{"compound": "CaCr2O4", "space_group": "Pnma", "method": "Meep, on r2SCAN with the gap of HSE06", "248 nm extinction ratio as a wire-grid polarizer [dB]": 5.1, "wire-grid polarizer transmittance at 248 nm [%]": 84}
{"compound": "Ba4Ti3O10", "space_group": "I4/mmm", "method": "DFT-r2SCAN", "remark": "without LO-TO splitting", "maximum zone-center phonon frequency (no LO-TO splitting) [cm^-1]": 642}
{"compound": "BaAs2(010)", "space_group": "Pc", "method": "r2SCAN+rVV10", "surface energy per unit area [J m⁻²]": 0.67}
{"compound": "BaAg4Al6", "space_group": "P-6m2", "method": "DFT-r2SCAN", "theoretical VBM–CBM gap [eV]": 0.00}
{"compound": "Na5SiAs3", "space_group": "P21/c", "method": "DFT-HSE06", "theoretical VBM–CBM gap [eV]": 1.56}
{"compound": "ErBiCl6", "space_group": "C2", "method": "r2SCAN+rVV10", "modulus of rigidity (G) [GPa]": 6, "tensile modulus [GPa]": 16}
{"compound": "Ge2SeS2", "space_group": "Cc", "system": "gap: HSE06, wavelength: 589, thickness: 500", "method": "r2SCAN+rVV10 with independent particles and HSE06's gap, at 589 nm", "refractive index at 589 nm (for photon energies below the direct gap)": 2.822, "double refraction at 589 nm (if that is longer than the direct-gap wavelength)": 0.622}
{"compound": "ZrZn2In", "space_group": "P4/mmm", "method": "DFT-r2SCAN", "formation energy per atom [eV per atom]": -0.36}